When CoNiCu (P3m1) is calculated with r2SCAN meta-GGA, the computed band gap is 0.00 eV. We ran PBEsol+D3 on HgSe (Pnma, No. 62) and found that its computed band gap is 1.09 eV. When HgSe (F-43m) is measured, the band gap is 0.0 eV (zero-gap material). When Hg3SeTe2 (Cc, No. 9) is calculated with PBEsol+D3(BJ), the computed band gap is 0.00 eV. We ran HSE06 hybrid DFT on GeSe2Sr (Pmc2_1, No. 26) (lattice parameters set to SrSnSe2 values) and found that its computed band gap is 1.44 eV. When ordered Si0.75Ge0.25S2 (I-42m, No. 121) is calculated with r²SCAN+rVV10, the computed band gap is 1.60 eV. We ran MS-PBEl on Ag4As2Cd (R-3m, No. 166) and found that its computed band gap is 0.00 eV. We ran HSE06 hybrid DFT on NiPd2Sn (P4/nmm, No. 129) and found that its computed band gap is 0.00 eV. We ran DFT (PBEsol) on Nb7Co6 (R-3m) (at 16 GPa) and found that its computed band gap is 0.00 eV.